OH-terminated disordered RuO2 layer on Ru(0001) at 3.8 OH/nm², modelling native ruthenium oxide, reaction O-[C3H9Si]* + MoCl5 → O-MoCl4* + [C3H9Si]Cl at a full inhibitor layer of (dimethylamino)trimethylsilane (bound by SiMe3(NMe2) + H* → SiC3H9* + C2H7N; 2.5 per nm²), less one molecule per cell,, 1.57 nm² cell, gas at 10 Pa / transition-state theory on optB88-vdW//r²SCAN+rVV10 (remark: not checked against measurements; a surface atom is drawn up, over an unknown barrier; an unconfirmed saddle; its electronic state is in doubt; one patch of a glass that a learned potential made; other bonds change too; with estimated vibrations) / log10 of the rate constant from the adsorbed state in s⁻¹ at 400 °C -5.0
a-HfO2 with a surface OH coverage of 6.7 per nm², reaction O-H* + HfCp2Cl2 → O-Hf(C5H5)2Cl* + HCl (HfCp2Cl2 = dichlorobis(cyclopentadienyl)hafnium) at a full inhibitor layer of acetylacetone (enol) (bound by Hacac + OH* → C5H7O2* + H2O; 3.3 per nm²), less one molecule per cell,, 1.19 nm² cell / HSE06-D3(BJ)//r²SCAN+rVV10 (remark: not checked against measurements; a higher saddle may lie on the way; from a constrained structure, not a true saddle; one patch of a glass that a learned potential made; the true top may be higher) / transition-state energy relative to the separated reactants 2.48 eV / activation barrier from the adsorbed state 3.25 eV / ΔE‡ shift of the TS level by the inhibitor (inhibited − uninhibited, best site on each) 3.29 eV
SiIN(CH3)2 on Si-terminated C54-TiSi2(111) / rev-vdW-DF2 (remark: this method missed its lab check) / ΔE_form against gas-phase CH4, NH3, SiH4, HI and H2 -0.28 eV
S solute atom at the [001] symmetric tilt Σ5 (310) grain boundary in face-centred cubic Ag, one solute atom per 1.07 nm² / GGA-PBEsol (remark: the same calculation in r2SCAN missed its lab check) / segregation energy at the most stable site, relative to a substitutional site in bulk Ag (negative = favorable segregation) -0.59 eV
CdZrO3 crystallizing in the ilmenite structure type, stress-free / GGA-PBEsol (remark: not checked against measurements; the ilmenite-type cell's phonons weren't tested) / total energy with respect to the perovskite phase -19.5 meV per formula unit
Ru(0001) (clean surface), reaction Hf(NO3)4 → Hf(NO3)4* (between the inhibitors) at a full inhibitor layer of acetylacetone (enol) (bound by Hacac → C5H7O2* + ½ H2; 2.5 per nm²), 1.57 nm² cell / optB88-vdW//r²SCAN+rVV10 (remark: not checked against measurements; the inhibitors move aside, over an unknown barrier; the top may be a constrained point on the way into the layer) / transition-state energy relative to the separated reactants -0.38 eV
hcp Os (30-34)[1-210] symmetric tilt boundary / r²SCAN + Landauer transport (remark: this method missed its lab check; may not be converged) / specific resistance 0.615 fΩ m² / electron reflection coefficient R (mean) 46.1 % / Landauer–Büttiker conductance per unit area 0.7497 ×10¹⁵ S/m²
a-InGaZnO (In:Ga:Zn = 2:1:1), O atom (bonded to 2 In and 2 Zn; 3.89 Å from the defect) at an O vacancy (charge +2; the missing O was bonded to 2 In and 1 Ga; nearest metals In at 2.2 Å, Ga at 2.7 Å, Zn at 2.7 Å, In at 2.7 Å and Zn at 3.0 Å) / LAK on r²SCAN geometries (remark: such values missed their lab check; a learned potential made the glass; the sign means little, as η is near 1) / ¹⁷O quadrupolar coupling constant C_Q -3.38 MHz
reaction Rh(cyclo[CCH2CH2CHCHCH2CH2CH])(acac)* → Rh(acac)* + cyclo[CCH2CH2CHCHCH2CH2CH]* on Rh(211), acac: acetylacetonate / harmonic transition-state theory on optB88-vdW//rev-vdW-DF2 (remark: the same calculation in rev-vdW-DF2 missed its lab check on barriers; the barrier may be far too high, as the path may not begin at the reactant's lowest pose; DFT didn't follow the whole path) / log10 k_fwd (s⁻¹) at 200 °C 7.2 / log10 k_fwd (s⁻¹) at 300 °C 8.6 / log10 k_fwd (s⁻¹) at 400 °C 9.5 / log10(k_rev/s⁻¹) at 300 °C, per site at unit coverages 5.5
gaseous GeH2MeCl, name: chloro(methyl)germane / ωB97M-V//ωB97X-D3(BJ) (remark: not checked against measurements) / ionization energy without geometry relaxation 10.86 eV / IE_ad 10.20 eV
elementary step W(C2H5)F* + * → W(C2H5)* + F* on W(110) / RPBE//rev-vdW-DF2 / activation energy from the adsorbed reactant 1.24 eV
a-InGaZnO (In:Ga:Zn = 2:1:3), O atom (neighbours Zn at 1.96 Å (which has 4 O), Zn at 1.98 Å (4 O), In at 2.08 Å (5 O), In at 2.51 Å (6 O)), defect-free, quenched sample 2 / LAK ΔSCF on r²SCAN geometries (remark: not checked against measurements; a learned potential made the glass) / O 1s binding energy relative to the average for oxygen in the defect-free film -0.19 eV
gaseous CoH(PF3)4, 10 Pa in 100 Pa of N2 / unimolecular rate theory on ωB97M-V//PBE0-D3(BJ) (remark: this method missed its lab check on main-group rates) / common logarithm of the upper bound to the total one-step unimolecular thermal decomposition rate in s⁻¹ at 100 °C -5.5 / common logarithm of the upper bound to the total one-step unimolecular thermal decomposition rate in s⁻¹ at 200 °C 0.0 / common logarithm of the upper bound to the total one-step unimolecular thermal decomposition rate in s⁻¹ at 300 °C 3.6 / common logarithm of the upper bound to the total one-step unimolecular thermal decomposition rate in s⁻¹ at 400 °C 5.9 / temperature at which the upper bound on the total single-step unimolecular decomposition rate constant reaches 0.01 s⁻¹ 160 °C
reaction Ni(iPr-amd)2* → Ni(CH3CH(CH3)NC(CH3)NC(CH3)CH3)(iPr-amd)* + H* on Ni-terminated δ-Ni2Si(100) (axes b < a < c), iPr-amd: N,N'-diisopropylacetamidinate / optB88-vdW//rev-vdW-DF2 (remark: this method puts whole depositions too far uphill) / Δ_rE for separately adsorbed species -0.54 eV
single substitutional Zr impurity in the surface plane of Mo(110) / r²SCAN+rVV10 on rescaled rev-vdW-DF2 geometries (remark: the same calculation in rev-vdW-DF2 missed its lab check on pure metals) / substitution energy E_sub (Zr on the Mo site, elemental solid reference states) -1.20 eV / ΔE_seg (this site minus the equivalent site at 4.4 Å depth) -0.99 eV
diamond cubic Si (space group Fd-3m), Mg on Si's site, charge +1, spin 3/2, about Td symmetry, nucleus: Si with 4 Si at 2.35 to 2.36 Å, 5.93 Å from the atom with the most spin, mean of 12 alike / HSE (remark: the isotropic part lacks core polarization) / ²⁹Si HFC A_xx (principal value of smallest magnitude) -2.56 MHz / ²⁹Si A-tensor principal component of second-largest magnitude -2.64 MHz / ²⁹Si A-tensor eigenvalue of greatest magnitude -7.80 MHz